Simulation summary

crystal, symmetry, case, functional, remark, result
SrDyAgSe3, P21/m, -, r²SCAN+rVV10, -, b-axis hole effective mass 0.33 m_0; hole effective mass at 5 degrees from the direction perpendicular to the bc plane 2.1 m_0; hole effective mass at 5 degrees from the crystallographic c direction 8.4 m_0
ZrPt3Si2, C2/m, -, r2SCAN, -, electronic DOS at the Fermi energy 0.27 per eV per atom
Ca4TaN4, P-1, -, r2SCAN, -, EFG tensor eigenvalue Vzz for Ta -22.5 ×10²¹ V/m²; EFG asymmetry parameter η at the Ta site 0.11; abs(CQ) for Ta 1724 MHz; position of the highest-frequency peak in the tantalum NQR spectrum 369 MHz
ordered WTe0.5Se1.5, Pm, -, r²SCAN+rVV10, -, interband part of Im ε(ω) at a photon energy of 3 eV 9.4; interband part of Im ε(ω) at a photon energy of 5 eV 11
CaYZnAl, P4mm, -, r2SCAN, "metallic, and in good metals electrons carry most of the heat", "ratio of bulk modulus to shear modulus 1.48; compressional wave velocity 4.94 km/s; shear sound velocity 2.94 km/s; average sound velocity 3.26 km/s; Debye temperature 336 K; κph,min 0.72 W/m·K"
IrPtGa2, P4/mmm, -, r2SCAN, -, computed band gap 0.00 eV
MgAu7, Fm-3m, -, r2SCAN, -, λ at the reflectance dip 510 nm; R_min at the reflectivity dip 43 %
Ba5Os2O9Br2, P63/mmc, 189Os Mössbauer spectrum, r2SCAN, -, Os IS (vs. 189Ir source) -0.30 mm/s